## G-phase Hf6Co7Al16
r2SCAN results
modulus of rigidity: 101 GPa
Young's modulus E: 245 GPa